DFT results

Q: What does PBEsol on HSE06 geometries give for B on Al's site next to Zr on Al's site in wurtzite AlN (P63mc) (charge -1, spin 1, about Cs symmetry, nucleus: Al with 4 N at 1.83 to 1.92 Å, 3.45 Å from the atom with the most spin, mean of 2 alike) (remark: sensitive to the k-mesh)?
A: The ²⁷Al quadrupolar coupling constant is -5.58 MHz and the site spin magnetisation (Voronoi-cell integration) is 0.017 electrons.

Q: What does HSE06 give for a Ga(Al)-Zr(Al) pair in alpha-Al2O3 (charge 0, spin 1/2, about C1 symmetry, nucleus: Al with 6 O at 1.84 to 2.01 Å, 3.5 Å from the atom with the most spin) (remark: this charge is never the stable one)?
A: The ²⁷Al quadrupolar coupling constant is -6.05 MHz, the quadrupolar asymmetry parameter η_Q is 0.34, the site spin magnetisation (Voronoi-cell integration) is 0.005 electrons, the l = 0 projected spin population in the atom's PAW sphere is 0.003 electrons, the site-projected net spin of p character (PAW sphere) is 0.002 electrons and the d-orbital spin population in the atom's PAW sphere is 0.001 electrons.